Computed values

According to TASK, LiSi$_{2}$BN$_{4}$ (Pmc2$_{1}$) has a calculated offset of the lowest direct gap above the band gap from the TASK meta-GGA of 0.80 eV.
At the TASK level, Ag6Al2Si2O9 (P-1) shows a calculated offset of the lowest direct gap above the band gap from the TASK meta-GGA of 0.03 eV.
At the TASK level, lithium orthothiostannate (C2/c) shows a calculated offset of the lowest direct gap above the band gap from the TASK meta-GGA of 0.00 eV.
According to TASK, Li$_{5}$GaS$_{4}$ (P2$_{1}$/m) has a calculated offset of the lowest direct gap above the band gap from the TASK meta-GGA of 0.29 eV.
At the TASK level, SrGdCrO$_{4}$ (C2/m) shows a calculated offset of the lowest direct gap above the band gap from the TASK meta-GGA of 0.10 eV.
At the TASK level, RaSrSnO$_{4}$ (C2/m) shows a calculated offset of the lowest direct gap above the band gap from the TASK meta-GGA of 0.00 eV.
At the TASK level, K$_{2}$PdBr$_{5}$ (P4/mmm) shows a calculated offset of the lowest direct gap above the band gap from the TASK meta-GGA of 0.01 eV.
At the TASK level, NaLuF4 (P4/mmm) shows a calculated offset of the lowest direct gap above the band gap from the TASK meta-GGA of 0.00 eV.
At the TASK level, CdB$_{6}$O$_{10}$ (C2) shows a calculated offset of the lowest direct gap above the band gap from the TASK meta-GGA of 0.23 eV.
According to TASK, Ca$_{3}$Al$_{2}$N$_{4}$ (C2/c) has a calculated offset of the lowest direct gap above the band gap from the TASK meta-GGA of 0.00 eV.
According to TASK, Na$_{2}$CuAuBr$_{6}$ (P1) has a calculated offset of the lowest direct gap above the band gap from the TASK meta-GGA of 0.06 eV.
At the TASK level, Zn$_{3}$Al$_{2}$Sb$_{2}$Te$_{3}$ (Imm2) shows a calculated offset of the lowest direct gap above the band gap from the TASK meta-GGA of 0.00 eV.
According to TASK, Rb$_{2}$LiAlF$_{6}$ (R$\bar{3}$m) has a calculated offset of the lowest direct gap above the band gap from the TASK meta-GGA of 0.00 eV.
According to TASK, magnesium thioindate (Fd$\bar{3}$m) has a calculated offset of the lowest direct gap above the band gap from the TASK meta-GGA of 0.00 eV.
According to TASK, alpha-silver aluminum oxide has a calculated offset of the lowest direct gap above the band gap from the TASK meta-GGA of 1.62 eV.
According to TASK, alpha-lithium metaaluminate (R$\bar{3}$m) has a calculated offset of the lowest direct gap above the band gap from the TASK meta-GGA of 0.12 eV.
According to TASK, LiNbN2 (P21/m) has a calculated offset of the lowest direct gap above the band gap from the TASK meta-GGA of 0.20 eV.
At the TASK level, Ra$_{2}$SrTeO$_{6}$ (Fm$\bar{3}$m) shows a calculated offset of the lowest direct gap above the band gap from the TASK meta-GGA of 0.00 eV.
At the TASK level, Li$_{2}$ZnF$_{4}$ (Imma) shows a calculated offset of the lowest direct gap above the band gap from the TASK meta-GGA of 0.00 eV.
At the TASK level, CaB2O4 (C2) shows a calculated offset of the lowest direct gap above the band gap from the TASK meta-GGA of 0.06 eV.
At the TASK level, double perovskite Ba$_{2}$YUO$_{6}$ shows a calculated offset of the lowest direct gap above the band gap from the TASK meta-GGA of 0.00 eV.
According to TASK, CsNaThF$_{6}$ (P$\bar{3}$) has a calculated offset of the lowest direct gap above the band gap from the TASK meta-GGA of 0.05 eV.
According to TASK, Rb$_{2}$GaAlF$_{6}$ (Fm$\bar{3}$m) has a calculated offset of the lowest direct gap above the band gap from the TASK meta-GGA of 0.14 eV.
According to TASK, Ba$_{2}$SrWO$_{6}$ (C2/m) has a calculated offset of the lowest direct gap above the band gap from the TASK meta-GGA of 0.14 eV.
According to TASK, Ag$_{5}$Re$_{3}$O$_{12}$ (P321) has a calculated offset of the lowest direct gap above the band gap from the TASK meta-GGA of 0.49 eV.
At the TASK level, Rb$_{2}$Ag$_{2}$SiTe$_{4}$ (Ibam) shows a calculated offset of the lowest direct gap above the band gap from the TASK meta-GGA of 0.02 eV.
According to TASK, Ca₃YBN₄ (No. 12) has a calculated offset of the lowest direct gap above the band gap from the TASK meta-GGA of 0.02 eV.
At the TASK level, Sr3Al2Te2O12 (P-4m2) shows a calculated offset of the lowest direct gap above the band gap from the TASK meta-GGA of 0.00 eV.
According to TASK, magnesium carbodiimide (I$\bar{4}$2d) has a calculated offset of the lowest direct gap above the band gap from the TASK meta-GGA of 0.00 eV.
According to TASK, Ra2YNbO6 (Fm-3m) has a calculated offset of the lowest direct gap above the band gap from the TASK meta-GGA of 0.02 eV.
According to TASK, Zn2SiO4 (I-42d) has a calculated offset of the lowest direct gap above the band gap from the TASK meta-GGA of 0.11 eV.
According to TASK, Pd$_{2}$Se$_{3}$Cl (P$\bar{1}$) has a calculated offset of the lowest direct gap above the band gap from the TASK meta-GGA of 0.02 eV.